{"formula": "Lu₃TeS₂", "sg": "P3̄m1", "xc": "PET-OMat-S (machine-learned potential)", "lowest zone-centre optic mode frequency (negative when imaginary) [cm^-1]": 74.45}
{"formula": "LaYO2", "sg": "R-3m", "xc": "SevenNet-0+D3(BJ) (machine-learned potential)", "incompressibility [GPa]": 106}
{"formula": "Sr₉PN₅", "sg": "Cm", "xc": "GGA-PBEsol", "polycrystalline transverse sound velocity [km s⁻¹]": 2.058, "Debye temperature from elastic wave velocities [K]": 242.3}
{"formula": "CoAl2", "sg": "Fm-3m", "xc": "HISS", "incompressibility [GPa]": 134}